First-principles data

| crystal | case | functional | remark | result |
|---|---|---|---|---|
| 4-layer stack of InSe in AbbA BccB CaaC AbbA stacking | sites lettered from the bottom, anions in capitals, doped by two symmetric gates, carriers at 300 K, atoms held fixed, steps are vacuum above minus below, each extrapolated to the plane midway between the outermost atoms | rev-vdW-DF2 | the same calculation in r2SCAN+rVV10 missed its lab check | step in electrostatic potential with 3×10¹³ free holes per cm² -19.1 mV; step in electrostatic potential with 1×10¹³ free holes per cm² -20.8 mV; step in electrostatic potential with 0.3×10¹³ free holes per cm² -21.7 mV; electrostatic potential difference across the undoped stack -22.2 mV; electrostatic potential step at ne = 0.3×10¹³ cm⁻² -25.5 mV; electrostatic potential step at ne = 1×10¹³ cm⁻² -30.5 mV |
| a free-standing (110) film of 8 cation layers cut from monoclinic (P21/c) Hf0.5Zr0.5O2 | Hf and Zr in alternate planes, with 5 H2O taken up on each face per 38 Å² cell | r2SCAN+rVV10 | not checked against measurements; some molecules are loosely bound and turn easily; sensitive to the arrangement of H | Δd_7,8/d_bulk (cation layers counted from the higher-vacuum-level face) 2.7 % |